Calculated properties

AlMe3 adsorbed on fluorinated monoclinic HfO2(-111), with 18.3 F per nm², associative (non-dissociative) adsorption at 0.76 nm⁻² by RPBE-D3//r²SCAN+rVV10 (remark: not checked against measurements; partly dissociated, with a bond stretched by over 18%; the surface is metastable, as it has a lower form; at best metastable, as a reacted form is lower in r2SCAN+rVV10; a bond of the surface opens) -> E_ads (vs. ½ Al2Me6) 0.01 eV
one H2O molecule on free-standing graphene with a divacancy by rev-vdW-DF2 on r²SCAN+rVV10 geometries (remark: r2SCAN+rVV10 missed its lab check on the few such cases measured; the molecule can also react with the sheet) -> ΔE_ads in the physisorption well (negative when bound) -0.141 eV